{"compound": "amorphous HfO2 with 6.7 OH per nm²", "system": "reaction O-H* + Y(MeCp)3 → O-Y(MeCp)2* + MeCpH (Y(MeCp)3 = tris(methylcyclopentadienyl)yttrium) at a full inhibitor layer of aniline (bound by aniline + OH* → C6H6N* + H2O; 4.2 per nm²), less one molecule per cell,, 1.19 nm² cell", "method": "optB88-vdW//r2SCAN+rVV10", "remark": "not checked against measurements; a surface atom is drawn up, over an unknown barrier; one patch of a glass that a learned potential made", "reaction energy from the separated reactants to the adsorbed products [eV]": 0.55}